Computed values

Task: estimate the DFT (r2SCAN) result for Sr4Ag2C6Se5 [P321].
Answer: density 4.79 g/cm³, energy above competing phases 49 meV/atom and cohesive energy 5.28 eV/atom